- Pt2Pd2Fe3Co3 (Pmn21), 2 + 2 superlattice: EAM (force field) polycrystalline shear modulus in the Voigt-Reuss-Hill approximation 47.95 GPa, aggregate Young's modulus Y (VRH) 132.6 GPa, Poisson's ratio νH in the Hill approximation 0.383, aggregate compressional wave velocity VP 4.506 km s⁻¹, isotropic aggregate VS 1.962 km s⁻¹, Debye temperature (elastic) 283.3 K
- ordered Hg0.5Cd0.5S (Cm, #8): PET-MAD-S 1.6 (machine-learned potential) ΔEf -0.53 eV per atom